Simulation summary

PET-OMat-S (machine-learned potential) run on BaBi (P-62m, No. 189) finished: frequency of the lowest Γ-point optical mode (negative values denote imaginary frequencies) = 28.23 cm^-1
r2SCAN run on ordered Sn0.4Si0.1Ge0.5 (R3m, No. 160), under 0.5 GPa pressure finished: frequency of the lowest Γ-point optical mode (negative values denote imaginary frequencies) = 31.72 cm^-1
r2SCAN run on Y2SiMoO8 (I-4, No. 82), (001)-plane biaxial strain: +2.4% finished: frequency of the lowest Γ-point optical mode (negative values denote imaginary frequencies) = 109.7 cm^-1, average high-frequency dielectric constant = 4.292, orientationally averaged refractive index in the long-wavelength limit = 2.072, optical anisotropy Δn (ne − no) = -0.090
PET-MAD-S 1.6 (machine-learned potential) run on K3ZnF6 (P-1, No. 2), (001)-plane biaxial strain: -3% finished: frequency of the lowest Γ-point optical mode (negative values denote imaginary frequencies) = 50.10 cm^-1
MACE-MPA-0 (machine-learned potential) run on Ba2As (I4/mmm), +1.5% biaxial strain in the (100) plane finished: frequency of the lowest Γ-point optical mode (negative values denote imaginary frequencies) = 10.57 cm^-1
PBEsol run on SrMgAg2In2 (P-3m1, No. 164) finished: frequency of the lowest Γ-point optical mode (negative values denote imaginary frequencies) = 51.83 cm^-1
PBEsol run on PdAuNiSn2 (P3m1, No. 156), +1% biaxial strain in (10-10), no Poisson relaxation finished: frequency of the lowest Γ-point optical mode (negative values denote imaginary frequencies) = 55.56 cm^-1
r2SCAN run on InVO2 (R-3m, No. 166), under +3% shear between [0001] and [1-100] finished: frequency of the lowest Γ-point optical mode (negative values denote imaginary frequencies) = 61.03 cm^-1